First-principles data

Cu2Al2S3Se (C2, #5), copper-site cobalt, substituted fraction x = 1/8 by TASK => net spin magnetic moment per cell 2 μB, largest on-site spin moment 1.899 μB
V2Pt9Ag (P4/mmm, #123), neutral vacant platinum site (site 3 of 4), 24-atom supercell by r2SCAN meta-GGA (remark: doubtful) => net spin magnetic moment per cell 3.15 μB
Mo2N3 (Cm, #8), neutral native nitrogen interstitial, 30-atom supercell by GGA-PBEsol => net spin magnetic moment per cell 0.934 μB, largest on-site spin moment 0.190 μB
inverse spinel magnesium orthotitanate (Imma, #74), neutral vacant magnesium site (4-fold site), 28-atom supercell by r2SCAN meta-GGA => net spin magnetic moment per cell 2 μB, largest on-site spin moment 0.472 μB
AcCuTeO6 (P312, #149), neutral native actinium interstitial, 27-atom supercell by v2-sregTM => net spin magnetic moment per cell 3 μB, largest on-site spin moment 0.637 μB
CsLi2H3O3 (P21/m, #11), oxygen-site phosphorus (site 2 of 3), 16.7% P doping by TASK => net spin magnetic moment per cell 1 μB, largest on-site spin moment 0.397 μB
MnGeCl4 (C2/m, #12), neutral chlorine antisite on the germanium site, 36-atom supercell by r²SCAN+rVV10 => net spin magnetic moment per cell 29 μB, largest on-site spin moment 4.536 μB
MgAl2GeN4 (Pm), S substituting for N (next to 1 Al, 1 Ge and 2 Mg), 1 in 16 by GGA-PBEsol => net spin magnetic moment per cell 0.926 μB, largest on-site spin moment 0.121 μB
KYRuH6 (F-43m, #216), neutral vacant yttrium site, 72-atom supercell by r2SCAN meta-GGA => net spin magnetic moment per cell 3 μB, largest on-site spin moment 0.366 μB
PbBAsO5 (P31), neutral B interstitial, 24-atom cell by WC => net spin magnetic moment per cell 1 μB, largest on-site spin moment 0.214 μB
thortveitite-type scandium disilicate, oxygen-site hydrogen (site 3 of 3), substituted fraction x = 1/21 by r2SCAN meta-GGA => net spin magnetic moment per cell 1 μB, largest on-site spin moment 0.280 μB
Sr3ZnPtO6 (R-3c, #167), platinum-site antimony, substituted fraction x = 1/4 by r2SCAN meta-GGA => net spin magnetic moment per cell 1 μB, largest on-site spin moment 0.285 μB
Ba2MgUO6 (Fm-3m, #225), neutral hydrogen interstitial, 40-atom supercell by PBEsol+U+D3(BJ)-ATM => net spin magnetic moment per cell 1 μB, largest on-site spin moment 0.811 μB
lithium niobate-type magnesium titanate, titanium-site molybdenum, substituted fraction x = 1/8 by vdW-DF => net spin magnetic moment per cell 2 μB, largest on-site spin moment 1.394 μB
Pb2Ti3O8 (P-1), Sb substituting for Pb, 1 in 4 by r²SCAN+rVV10 => net spin magnetic moment per cell 1 μB, largest on-site spin moment 0.314 μB
NpOSe (P4/nmm, #129), neutral vacant neptunium site, 24-atom supercell by PBEsol+U+D3(BJ) => net spin magnetic moment per cell 21.37 μB, largest on-site spin moment 2.731 μB
BaCu3O4 (Cmmm, #65), barium-site lutetium, substituted fraction x = 1/4 by BEEF-vdW (remark: doubtful: the moment doesn't fit the electron count, so bands are partly filled on this k-mesh) => net spin magnetic moment per cell 3.258 μB, largest on-site spin moment 0.380 μB
K2PbCr2O8 (R-3m, #166), neutral vacant oxygen site (site 1 of 2), 26-atom supercell by BEEF-vdW => net spin magnetic moment per cell 2 μB, largest on-site spin moment 1.844 μB
CaCoF5 (C2/c, #15), neutral native cobalt interstitial, 28-atom supercell by HSE06 hybrid DFT (remark: not the ground state) => net spin magnetic moment per cell 17 μB, largest on-site spin moment 3.293 μB
Zn3S2Te (Cc, #9), sulfur-site phosphorus (site 1 of 2), substituted fraction x = 1/12 by SOGGA (remark: doubtful: the moment doesn't fit the electron count, so bands are partly filled on this k-mesh) => net spin magnetic moment per cell 0.645 μB, largest on-site spin moment 0.069 μB
BeZnI4 (I222, #23), zinc-site indium, substituted fraction x = 1/8 by r2SCAN meta-GGA => net spin magnetic moment per cell 1 μB, largest on-site spin moment 0.301 μB
Sr2AgO2Br (R-3m, #166), silver-site cadmium, substituted fraction x = 1/4 by DFT-LDA (remark: doubtful: the moment doesn't fit the electron count, so bands are partly filled on this k-mesh) => net spin magnetic moment per cell 0.836 μB, largest on-site spin moment 0.120 μB
monoclinic zirconium dioxide, zirconium-site lutetium, 25% Lu doping by SCAN+rVV10 => net spin magnetic moment per cell 1 μB, largest on-site spin moment 0.278 μB
KSrBr3 (R-3, #148), bromine-site selenium, 16.7% Se doping by r2SCAN meta-GGA => net spin magnetic moment per cell 1 μB, largest on-site spin moment 0.769 μB